DFT results

Within LAK on r2SCAN geometries, an O atom (bonded to 1 In, 1 Ga and 1 Zn; 3.25 Å from the defect) at an O vacancy (charge +2; the missing O was bonded to 1 Ga and 3 Zn; nearest metals Ga at 2.3 Å, Zn at 2.6 Å, Zn at 3.1 Å, Zn at 3.5 Å and Ga at 3.6 Å) in reduced-density amorphous InGaZnO4 (ρ = 5.53 g cm⁻³) (remark: such values missed their lab check; a learned potential made the glass) is found to have a ¹⁷O quadrupolar coupling constant C_Q of 4.64 MHz.